Calculations on the (010) surface of CdZn3S4 (Cm) (9.6 Å film) with HSE06 yield a ⟨d_NN⟩ of 2.329 Å, a z_max − z_min of the slab's atomic positions of 8.332 Å and a minimum atomic pair distance r_min of 2.252 Å.

Calculations on ordered Sc0.2In0.4Al0.4N (Cm) with r2SCAN yield a CBM effective mass of 0.28 m_0.

With rSCAN, we obtain for ordered Mg0.2Cd0.8S (I-4m2) a directionally averaged hole effective mass (harmonic mean) of 0.461 m_0.

Calculations on Ga2S4Te (C2/m) with rev-vdW-DF2 yield a volume of 23.3 Å3/atom.

With r2SCAN, we obtain for Pd substituting for Rh (site 2 of 4) in Ca3Rh8In (R3m) (1 in 32) a substitution energy E_sub of -0.43 eV.

Calculations on ordered Ga0.75Al0.25P0.5Sb0.25As0.25 (P1) with PBEsol yield a formation energy referenced to the Pm phases of Ga3AlP2Sb2 and Ga3AlP2As2 of 11.25 meV per atom.

Calculations on a Ge-on-In substitution (GeIn) (10-fold site) in BaIn9Rh2 (P6/mmm) (substituted fraction x = 1/18) with HSE06 yield a substitution energy E_sub of 0.74 eV.

Calculations on the (311) face of platinum digermanide (Fm-3m) (9.0 Å thin film) with HSE06 yield an electronic density of states near the Fermi level (within about 0.2 eV) of 0.323 states/eV per atom.

With MACE-MPA-0+D3(BJ) (machine-learned potential), we obtain for In substituting for Ge in Ge3Si3N8 (R3) (1 in 6) a substitution energy E_sub of 2.04 eV.

Calculations on the (110) face of PdPt4Zn5 (P4/mmm) (8.0 Å thin film) with HSE06 yield an electron work function of 4.50 eV.

With HSE06, we obtain for a N-on-O substitution (NO) (site 4 of 4) in Cu2O10P2U (C2/m) (substituted fraction x = 1/20) (remark: doubtful) a calculated widest band gap in the vicinity of the Fermi level of 2.714 eV.

Calculations on YPtSi (Pnma) with PBEsol yield an electronic density of states near the Fermi level (within about 0.4 eV) of 0.413 states/eV per atom.